DFT results

According to r²SCAN, a Hf_{Sc} center in ScCu₂Al₃ (#191) (Hf doping level: 11.1%) has an electronic density of states near the Fermi level (within about 0.4 eV) of 0.288 states/eV per atom.
According to PBEsol+D3(BJ), a Ge_{Al} center (site 4 of 4) in InAl₂P₃ (#156) (1 in every 16 substituted) (remark: doubtful: the moment doesn't fit the electron count, so bands are partly filled on this k-mesh) has a total magnetic moment per cell of 0.555 μ_B and a largest atomic spin magnetic moment of 0.099 μ_B.
At the WC level, the Cs₂CdGeTe₄(1 0 0) surface (#121) (slab thickness = 4.5 Å) shows a CBM depth below vacuum of 3.50 eV.
According to LDA, a Zn_{Si} center (site 2 of 2) in moganite (silica) (1 in every 18 substituted) (remark: doubtful: it includes the strain energy of another functional's geometry) has a substitutional energy of 9.72 eV.
At the r²SCAN level, a Hf_{Zr} center in K₂ZrTaO₆ (#225) (1 in every 4 substituted) (remark: doubtful) shows a substitutional energy of -0.24 eV.
According to PBEsol, the (010) surface of K2Se5 (C2/m) (12.4 Å film) has a CBM depth below vacuum of 3.84 eV.
According to SCAN+rVV10, a neutral Se vacancy in K2HgSnSe4 (I-42m) (32-atom cell) has a computed widest gap in the density of states around EF of 1.560 eV and a computed energy separation between the highest filled and lowest empty states of 1.560 eV. In the lab, undoped K2HgSnSe4 (tetragonal) shows a band gap of 2.01 eV.
According to HSE06, a neutral Hᵢ center in Ga₃NPAs (#156) (periodic cell with 48 atoms) (remark: doubtful) has a total magnetic moment per cell of 0.000 μ_B and a largest atomic spin magnetic moment of 0.000 μ_B.
At the HSE06 level, the (110) surface of RhInBi (F-43m) (6.8 Å film) shows an electronic density of states near the Fermi level (within about 0.2 eV) of 0.523 states/eV per atom.
According to BLYP, Ba₄MgSn (#123) has an electronic density of states near the Fermi level (within about 0.4 eV) of 0.918 states/eV per atom.
According to HSE06, an As_{Te} center (site 4 of 4) in Pb₄SnSTe₄ (#8) (1 in every 12 substituted) has a computed widest gap in the density of states around EF of 0.714 eV and a computed energy separation between the highest filled and lowest empty states of 0.000 eV.
At the r²SCAN level, Sc₄Pd₃In (#166) shows an electronic density of states near the Fermi level (within about 0.4 eV) of 0.616 states/eV per atom.
According to LDA, the LaCu₂P₂(1 0 0) surface (#139) (slab thickness = 5.8 Å) (remark: doubtful: it includes the strain energy of another functional's geometry) has a surface energy σ of 1.54 J m⁻².
At the r²SCAN+rVV10 level, the Ti₅Co₆Ni(0 0 1) surface (#71) (slab thickness = 5.9 Å) (remark: doubtful: it includes the strain energy of another functional's geometry) shows a surface energy σ of 2.71 J m⁻².
At the HSE06+D3 level, an atomically thin sheet of TaMoReS₆ (#8) (2 monolayers) shows a cleavage energy Ecl of 0.36 J m⁻².
According to HSE06+D3, an atomically thin sheet of H₂P₂ZrO₆ (#147) (layer number N = 1) has a cleavage energy Ecl of 0.23 J m⁻².